Calculated properties

DFT (r2SCAN) predicts that Zr2TiBr6 (Cm, No. 8) has an electron DOS mass of 2.82 m_0, a minimum directional electron effective mass of 0.86 m_0, a heaviest principal electron mass of 1.19 m_0, a CB to CB+1 separation ΔE at the CBM k-point of 0.14 eV, a hole DOS mass of 3.34 m_0 and a m_h* along the lightest direction of 0.52 m_0.